First-principles data

4H-BaRuO3 (space group P63/mmc), double counting: following, kelvin: 600
functional: r2SCAN+DMFT at 600 K, paramagnetic
paramagnet's gap by DMFT: 0.0 eV

Lu4Co7Ga (space group R-3m), double counting: fixed, kelvin: 600
functional: r2SCAN+DMFT at 600 K with a fixed double counting, paramagnetic
paramagnet's gap by DMFT: 0.0 eV